ordered WSe1.25S0.75 [No. 8], +0.75% uniaxial strain along [010] by rev-vdW-DF2 → strain energy per atom 0.626 meV per atom, axial stress under uniaxial loading (tensile positive) 1.442 GPa
In2Sc2P3F3 [No. 5], -1.5% uniaxial strain along [010] by PBEsol → calculated electronic band gap 0.3 eV